Simulation summary

Crystal & System & Functional & Remark & Result \\
\hline
non-crystalline Ga2O3 & Ga atom (bonded to 5 O; 3.96 Å from the defect) at an O vacancy (charge 0; the missing O was bonded to 3 Ga; nearest metals Ga at 1.7 Å, Ga at 1.7 Å, Ga at 2.1 Å, Ga at 3.1 Å and Ga at 3.2 Å) & r²SCAN & such values missed their lab check; a learned potential made the glass & quadrupole coupling C_Q of ⁷¹Ga 23.5 MHz; field-gradient asymmetry η 0.79 \\
amorphous GaZnO_x (Ga/Zn = 1/1) & Ga atom (bonded to 4 O; 2.69 Å from the defect) at interstitial H (charge -1; as H on metal; nearest metals Zn at 1.6 Å, Zn at 1.6 Å, Ga at 2.7 Å, Ga at 3.0 Å and Ga at 3.4 Å) & r²SCAN & such values missed their lab check; a learned potential made the glass; usually not the lowest form at this charge; includes a lasting rearrangement of the glass & quadrupole coupling C_Q of ⁷¹Ga 13.1 MHz; field-gradient asymmetry η 0.89 \\
amorphous GaZnO_x (Ga/Zn = 5/1) & Ga atom (bonded to 5 O; 3.60 Å from the defect) at an O vacancy (charge +2; the missing O was bonded to 3 Ga; nearest metals Ga at 2.2 Å, Ga at 2.3 Å, Ga at 2.4 Å, Ga at 2.9 Å and Ga at 3.3 Å) & LAK on r²SCAN geometries & such values missed their lab check; a learned potential made the glass & quadrupole coupling C_Q of ⁷¹Ga 10.5 MHz \\
amorphous InGaO_x (In/Ga = 1/5) & Ga atom (bonded to 4 O; 3.26 Å from the defect) at an O vacancy holding one H (charge -1; as H on metal; the missing O was bonded to 1 In and 2 Ga; nearest metals In at 1.8 Å, Ga at 2.0 Å, Ga at 2.2 Å, Ga at 3.3 Å and Ga at 3.5 Å) & LAK on r²SCAN geometries & such values missed their lab check; a learned potential made the glass; metals trap two of the electrons, and in HSE06 such forms are almost never as stable as charge +1 & quadrupole coupling C_Q of ⁷¹Ga -19.7 MHz \\
amorphous GaZnO_x (Ga/Zn = 2/1) & Ga atom (bonded to 4 O at 1.81 to 1.87 Å) (the lower in coupling of 2 such), sample 7, generated by quenching, no defect introduced & r²SCAN with semicore states & such values missed their lab check; a learned potential made the glass; the sign means little, as η is near 1 & quadrupole coupling C_Q of ⁷¹Ga 9.0 MHz \\
amorphous InGaO_x (In/Ga = 1/2) & Ga atom (bonded to 4 O; 3.96 Å from the defect) at an O vacancy (charge +2; the missing O was bonded to 3 Ga; nearest metals Ga at 1.9 Å, Ga at 2.1 Å, Ga at 2.4 Å, Ga at 3.1 Å and In at 3.3 Å) & r²SCAN & such values missed their lab check; a learned potential made the glass & quadrupole coupling C_Q of ⁷¹Ga -15.4 MHz; field-gradient asymmetry η 0.45 \\